Q: What does r2SCAN+SOC give for the rhombohedral Au$_4$LaMgZn$_2$ (10-10) surface (No. 166) (3.9 Å film)?
A: The E$_{vac}$ − E$_F$ is 4.07 eV.

Q: What does BEEF-vdW give for a (11-20) film of RuCu (about 8 Å thick, with Mn for the outermost Ru)?
A: The E$_{vac}$ − E$_F$ is 4.33 eV.